Simulation summary

According to HSE06, magnesium hafnate (#148) has a calculated minimum direct band gap of 6.78 eV. According to r2SCAN+rVV10, AuAlTe2 (#72) has a net spin moment of 0.0 μB per atom. According to HSE06, Zn6As3Br2Cl (#55) has a calculated energy band gap of 2.5 eV. At the HSE06 level, KNbTe2 (R3m) shows a calculated energy band gap of 1.0 eV.